Computed values

formula & system & functional & remark & log10 of the site-normalized backward rate constant in s⁻¹ at unit coverages, 300 °C \\
\hline
the reaction Mo((CH3)3CN)(N(CH3)2)2* → Mo(N(CH3)2)2* + (CH3)3CN* on Mo(111) & - & harmonic transition-state theory on r2SCAN+rVV10//rev-vdW-DF2 & the same calculation in rev-vdW-DF2 missed its lab check on barriers; a lower minimum than the products' lies just after the saddle & 5.3 \\
RuCl2(CO)2(a) → RuCl2(CO)(a) + CO(a) on nitrogen-precovered ruthenium (0001) at 5.9 N nm⁻² & 1.02 nm² cell & harmonic transition-state theory on r2SCAN+rVV10//rev-vdW-DF2 & the same calculation in rev-vdW-DF2 missed its lab check on clean surfaces' barriers; the layer rearranges into a higher form than its reference, and a lower one may exist; the barrier may be too high, as the path starts above the reactants' lowest state; the saddle has no imaginary mode on a rigid slab & 0.4 \\